{"formula": "ScPdIn", "sg": "P-62m", "xc": "r²SCAN", "indium 5p occupation number per atom": 2.5, "In 5p-band center vs. EF (occupied states) [eV]": -2.49}